Simulation summary

Crystal; Case; Theory; Remark; Result
gallium zinc oxide (amorphous, 1 Ga per 2 Zn); "Zn atom (bonded to 4 O; 3.27 Å from the defect) at an O vacancy holding one H (charge +1; as H on metal; the missing O was bonded to 4 Zn; nearest metals Zn at 1.8 Å, Zn at 2.0 Å, Zn at 2.5 Å, Zn at 3.0 Å and Ga at 3.0 Å)"; r2SCAN meta-GGA; "not checked against measurements; a learned potential made the glass; without the cell's charged background, about 0.2 eV higher per unit of positive charge; with the core hole its sign may differ"; "initial-state Zn 1s binding-energy shift (relative to its element's mean in the defect-free film) 0.02 eV; initial-state Zn 1s binding-energy shift (relative to the same atom without the defect) -0.15 eV"
amorphous InGaZnO₄ (a-InGaZnO₄); "Zn atom (neighbours O at 1.94, 1.96 and 2.07 Å; H at 1.62 Å; nearest metal Ga at 2.85 Å; 1.62 Å from the defect) at interstitial H (charge -1; as H on metal; nearest metals Zn at 1.6 Å, Ga at 1.8 Å, Ga at 2.7 Å, In at 3.1 Å and Ga at 3.3 Å)"; r2SCAN meta-GGA; "not checked against measurements; a learned potential made the glass; usually not the lowest form at this charge; without the cell's charged background, about 0.2 eV higher per unit of positive charge; with the core hole its sign may differ"; "initial-state Zn 1s binding-energy shift (relative to its element's mean in the defect-free film) 0.53 eV; initial-state Zn 1s binding-energy shift (relative to the same atom without the defect) 0.09 eV"
indium zinc oxide (amorphous, 1 In per 3 Zn); "Zn atom (bonded to 4 O; 3.15 Å from the defect) at an O vacancy holding two H (charge 0; as two H on metals; the missing O was bonded to 2 In and 2 Zn; nearest metals Zn at 1.9 Å, Zn at 2.3 Å, In at 2.4 Å, In at 2.6 Å and Zn at 2.7 Å)"; r2SCAN meta-GGA; "not checked against measurements; a learned potential made the glass; includes a lasting rearrangement of the glass; with the core hole its sign may differ"; "initial-state Zn 1s binding-energy shift (relative to its element's mean in the defect-free film) 0.11 eV; initial-state Zn 1s binding-energy shift (relative to the same atom without the defect) -0.03 eV"
amorphous Ga-Zn oxide (Ga:Zn = 1:5); "Zn atom (bonded to 4 O; 2.49 Å from the defect) at interstitial H (charge +1; as a hydroxyl; nearest metals Zn at 2.4 Å, Zn at 2.5 Å, Zn at 2.5 Å, Zn at 2.6 Å and Zn at 2.6 Å)"; r2SCAN meta-GGA; "not checked against measurements; a learned potential made the glass; without the cell's charged background, about 0.2 eV higher per unit of positive charge; with the core hole its sign may differ"; "initial-state Zn 1s binding-energy shift (relative to its element's mean in the defect-free film) -0.06 eV; initial-state Zn 1s binding-energy shift (relative to the same atom without the defect) 0.20 eV"
amorphous phase of In-Ga-Zn-O with 1:1:4 cation stoichiometry; "Zn atom (bonded to 4 O; 3.59 Å from the defect) at interstitial H (charge +1; as a hydroxyl; nearest metals Zn at 2.5 Å, Zn at 2.5 Å, Zn at 2.6 Å, Zn at 2.7 Å and Ga at 3.2 Å)"; r2SCAN meta-GGA; "not checked against measurements; a learned potential made the glass; without the cell's charged background, about 0.2 eV higher per unit of positive charge; with the core hole its sign may differ"; "initial-state Zn 1s binding-energy shift (relative to its element's mean in the defect-free film) -0.13 eV; initial-state Zn 1s binding-energy shift (relative to the same atom without the defect) 0.06 eV"
amorphous phase of In-Ga-Zn-O with 5:1:6 cation stoichiometry; "Zn atom (bonded to 4 O; 2.76 Å from the defect) at an O vacancy holding one H (charge +1; as H on metal; the missing O was bonded to 1 In, 1 Ga and 2 Zn; nearest metals Ga at 1.8 Å, Zn at 2.0 Å, In at 2.1 Å, Zn at 2.7 Å and Zn at 3.0 Å)"; r2SCAN meta-GGA; "not checked against measurements; a learned potential made the glass; without the cell's charged background, about 0.2 eV higher per unit of positive charge; with the core hole its sign may differ"; "initial-state Zn 1s binding-energy shift (relative to its element's mean in the defect-free film) 0.18 eV; initial-state Zn 1s binding-energy shift (relative to the same atom without the defect) 0.04 eV"
amorphous phase of In-Ga-Zn-O with 2:1:1 cation stoichiometry; "Zn atom (bonded to 4 O; 3.92 Å from the defect) at interstitial H (charge -1; as H on metal; nearest metals Ga at 1.6 Å, In at 2.1 Å, Ga at 2.9 Å, Ga at 3.3 Å and Ga at 3.7 Å)"; r2SCAN meta-GGA; "not checked against measurements; a learned potential made the glass; usually not the lowest form at this charge; includes a lasting rearrangement of the glass; without the cell's charged background, about 0.2 eV higher per unit of positive charge; with the core hole its sign may differ"; "initial-state Zn 1s binding-energy shift (relative to its element's mean in the defect-free film) -0.12 eV; initial-state Zn 1s binding-energy shift (relative to the same atom without the defect) 0.00 eV"
amorphous phase of In-Ga-Zn-O with 1:3:6 cation stoichiometry; "Zn atom (neighbours O at 1.92, 1.95 and 2.02 Å; H at 1.65 Å; nearest metal Zn at 2.99 Å; 1.65 Å from the defect) at an O vacancy holding one H (charge -1; as H on metal; the missing O was bonded to 1 In, 2 Ga and 1 Zn; nearest metals Ga at 1.7 Å, Ga at 1.7 Å, Zn at 1.9 Å, In at 2.6 Å and Ga at 3.2 Å)"; r2SCAN meta-GGA; "not checked against measurements; a learned potential made the glass; metals trap two of the electrons, and in HSE06 such forms are almost never as stable as charge +1; without the cell's charged background, about 0.2 eV higher per unit of positive charge; with the core hole its sign may differ"; "initial-state Zn 1s binding-energy shift (relative to its element's mean in the defect-free film) 0.38 eV; initial-state Zn 1s binding-energy shift (relative to the same atom without the defect) 0.27 eV"
amorphous phase of In-Ga-Zn-O with 3:1:2 cation stoichiometry; "Zn atom (bonded to 5 O; 3.75 Å from the defect) at interstitial H (charge -1; as a hydroxyl; nearest metals In at 2.4 Å, In at 2.5 Å, Ga at 2.6 Å, Zn at 2.7 Å and Zn at 2.8 Å)"; r2SCAN meta-GGA; "not checked against measurements; a learned potential made the glass; metals trap two of the electrons, and in HSE06 such forms are almost never as stable as charge +1; without the cell's charged background, about 0.2 eV higher per unit of positive charge; with the core hole its sign may differ"; "initial-state Zn 1s binding-energy shift (relative to its element's mean in the defect-free film) -0.20 eV; initial-state Zn 1s binding-energy shift (relative to the same atom without the defect) -0.07 eV"
amorphous phase of In-Ga-Zn-O with 1:1:2 cation stoichiometry; "Zn atom (bonded to 4 O; 3.35 Å from the defect) at an O vacancy (charge +2; the missing O was bonded to 2 Ga and 1 Zn; nearest metals Ga at 1.7 Å, Zn at 1.9 Å, Ga at 1.9 Å, Zn at 3.3 Å and In at 3.3 Å)"; r2SCAN meta-GGA; "not checked against measurements; a learned potential made the glass; the structure isn't a minimum in HSE06; includes a lasting rearrangement of the glass; without the cell's charged background, about 0.2 eV higher per unit of positive charge; with the core hole its sign may differ"; "initial-state Zn 1s binding-energy shift (relative to its element's mean in the defect-free film) 0.32 eV; initial-state Zn 1s binding-energy shift (relative to the same atom without the defect) 0.33 eV"
indium zinc oxide (amorphous, 1 In per 1 Zn); "Zn atom (bonded to 4 O; 2.61 Å from the defect) at interstitial H (charge +1; as a hydroxyl; nearest metals Zn at 2.4 Å, In at 2.5 Å, Zn at 2.6 Å, In at 2.6 Å and In at 2.7 Å)"; r2SCAN meta-GGA; "not checked against measurements; a learned potential made the glass; without the cell's charged background, about 0.2 eV higher per unit of positive charge; with the core hole its sign may differ"; "initial-state Zn 1s binding-energy shift (relative to its element's mean in the defect-free film) -0.03 eV; initial-state Zn 1s binding-energy shift (relative to the same atom without the defect) 0.00 eV"
gallium zinc oxide (amorphous, 5 Ga per 1 Zn); "Zn atom (bonded to 4 O; to 5 O without the defect; 2.21 Å from the defect) at an O vacancy (charge 0; the missing O was bonded to 2 Ga and 2 Zn; nearest metals Zn at 1.6 Å, Ga at 1.6 Å, Zn at 2.2 Å, Ga at 2.3 Å and Ga at 3.2 Å)"; r2SCAN meta-GGA; "not checked against measurements; a learned potential made the glass; with the core hole its sign may differ"; "initial-state Zn 1s binding-energy shift (relative to its element's mean in the defect-free film) -0.14 eV; initial-state Zn 1s binding-energy shift (relative to the same atom without the defect) -0.10 eV"
gallium zinc oxide (amorphous, 1 Ga per 1 Zn); "Zn atom (bonded to 4 O; 3.70 Å from the defect) at an O vacancy holding one H (charge -1; as H on metal; the missing O was bonded to 3 Ga; nearest metals Ga at 1.8 Å, Ga at 1.9 Å, Ga at 2.3 Å, Zn at 3.1 Å and Zn at 3.2 Å)"; r2SCAN meta-GGA; "not checked against measurements; a learned potential made the glass; metals trap two of the electrons, and in HSE06 such forms are almost never as stable as charge +1; without the cell's charged background, about 0.2 eV higher per unit of positive charge; with the core hole its sign may differ"; "initial-state Zn 1s binding-energy shift (relative to its element's mean in the defect-free film) 0.12 eV; initial-state Zn 1s binding-energy shift (relative to the same atom without the defect) -0.01 eV"
amorphous In-Ga-Zn oxide (In:Ga:Zn = 5:1:3); "Zn atom (bonded to 4 O; 3.87 Å from the defect) at an O vacancy (charge 0; the missing O was bonded to 3 In and 1 Zn; nearest metals In at 1.7 Å, In at 1.9 Å, Zn at 2.2 Å, In at 2.7 Å and In at 3.5 Å)"; r2SCAN meta-GGA; "not checked against measurements; a learned potential made the glass; with the core hole its sign may differ"; "initial-state Zn 1s binding-energy shift (relative to its element's mean in the defect-free film) 0.04 eV; initial-state Zn 1s binding-energy shift (relative to the same atom without the defect) -0.17 eV"
indium zinc oxide (amorphous, 1 In per 2 Zn); "Zn atom (bonded to 5 O; to 4 O without the defect; 2.74 Å from the defect) at interstitial H (charge -1; as a hydroxyl; nearest metals Zn at 2.3 Å, Zn at 2.6 Å, Zn at 2.6 Å, Zn at 2.6 Å and Zn at 2.7 Å)"; r2SCAN meta-GGA; "not checked against measurements; a learned potential made the glass; it may ionize in a larger cell; metals trap two of the electrons, and in HSE06 such forms are almost never as stable as charge +1; without the cell's charged background, about 0.2 eV higher per unit of positive charge; with the core hole its sign may differ"; "initial-state Zn 1s binding-energy shift (relative to its element's mean in the defect-free film) -0.19 eV; initial-state Zn 1s binding-energy shift (relative to the same atom without the defect) -0.39 eV"
amorphous In-Ga-Zn oxide (In:Ga:Zn = 2:1:2); "Zn atom (bonded to 5 O; 3.82 Å from the defect) at interstitial H (charge -1; as H on metal; nearest metals Zn at 1.5 Å, Zn at 1.9 Å, Zn at 2.3 Å, In at 2.7 Å and Zn at 3.3 Å)"; r2SCAN meta-GGA; "not checked against measurements; a learned potential made the glass; usually not the lowest form at this charge; includes a lasting rearrangement of the glass; without the cell's charged background, about 0.2 eV higher per unit of positive charge; with the core hole its sign may differ"; "initial-state Zn 1s binding-energy shift (relative to its element's mean in the defect-free film) -0.06 eV; initial-state Zn 1s binding-energy shift (relative to the same atom without the defect) 0.24 eV"
amorphous phase of In-Ga-Zn-O with 1:3:2 cation stoichiometry; "Zn atom (bonded to 4 O; 3.54 Å from the defect) at an O vacancy (charge 0; the missing O was bonded to 1 In, 1 Ga and 2 Zn; nearest metals Ga at 1.5 Å, Zn at 1.5 Å, Zn at 2.3 Å, In at 2.7 Å and Ga at 3.4 Å)"; r2SCAN meta-GGA; "not checked against measurements; a learned potential made the glass; with the core hole its sign may differ"; "initial-state Zn 1s binding-energy shift (relative to its element's mean in the defect-free film) -0.06 eV; initial-state Zn 1s binding-energy shift (relative to the same atom without the defect) -0.06 eV"
amorphous In-Zn oxide (In:Zn = 1:5); "Zn atom (neighbours O at 1.99, 2.00 and 2.04 Å; H at 1.66 Å; nearest metal Zn at 2.97 Å; 1.66 Å from the defect) at interstitial H (charge -1; as H on metal; nearest metals Zn at 1.7 Å, Zn at 1.7 Å, In at 2.7 Å, In at 3.0 Å and Zn at 3.0 Å)"; r2SCAN meta-GGA; "not checked against measurements; a learned potential made the glass; usually not the lowest form at this charge; without the cell's charged background, about 0.2 eV higher per unit of positive charge; with the core hole its sign may differ"; "initial-state Zn 1s binding-energy shift (relative to its element's mean in the defect-free film) 0.53 eV; initial-state Zn 1s binding-energy shift (relative to the same atom without the defect) 0.35 eV"
indium zinc oxide (amorphous, 2 In per 1 Zn); "Zn atom (bonded to 5 O; 3.28 Å from the defect) at an O vacancy (charge 0; the missing O was bonded to 2 In and 2 Zn; nearest metals In at 1.7 Å, Zn at 2.2 Å, In at 2.4 Å, Zn at 2.6 Å and Zn at 3.3 Å)"; r2SCAN meta-GGA; "not checked against measurements; a learned potential made the glass; with the core hole its sign may differ"; "initial-state Zn 1s binding-energy shift (relative to its element's mean in the defect-free film) -0.34 eV; initial-state Zn 1s binding-energy shift (relative to the same atom without the defect) 0.13 eV"
amorphous phase of In-Ga-Zn-O with 2:3:1 cation stoichiometry; "Zn atom (bonded to 4 O; 3.73 Å from the defect) at interstitial H (charge -1; as a hydroxyl; nearest metals Ga at 2.3 Å, Ga at 2.4 Å, Ga at 2.5 Å, In at 2.5 Å and In at 2.8 Å)"; r2SCAN meta-GGA; "not checked against measurements; a learned potential made the glass; it may ionize in a larger cell; metals trap two of the electrons, and in HSE06 such forms are almost never as stable as charge +1; without the cell's charged background, about 0.2 eV higher per unit of positive charge; with the core hole its sign may differ"; "initial-state Zn 1s binding-energy shift (relative to its element's mean in the defect-free film) -0.13 eV; initial-state Zn 1s binding-energy shift (relative to the same atom without the defect) -0.05 eV"
amorphous In-Ga-Zn oxide (In:Ga:Zn = 2:2:1); "Zn atom (bonded to 4 O; 3.75 Å from the defect) at interstitial H (charge -1; as H on metal; nearest metals Ga at 1.7 Å, Zn at 1.7 Å, In at 3.0 Å, Ga at 3.0 Å and In at 3.2 Å)"; r2SCAN meta-GGA; "not checked against measurements; a learned potential made the glass; usually not the lowest form at this charge; includes a lasting rearrangement of the glass; without the cell's charged background, about 0.2 eV higher per unit of positive charge; with the core hole its sign may differ"; "initial-state Zn 1s binding-energy shift (relative to its element's mean in the defect-free film) -0.11 eV; initial-state Zn 1s binding-energy shift (relative to the same atom without the defect) 0.25 eV"
amorphous phase of In-Ga-Zn-O with 4:1:1 cation stoichiometry; "Zn atom (neighbours O at 1.89, 1.94, 1.97 and 2.03 Å; nearest metal Zn at 2.88 Å), defect-free, melt-quenched sample 2"; r2SCAN meta-GGA; "not checked against measurements; a learned potential made the glass"; initial-state Zn 1s binding-energy shift (relative to its element's mean in the defect-free film) -0.26 eV